Ga4AlPAs4 in R3m / DFT-PBEsol / conduction-band effective mass: 0.06 m0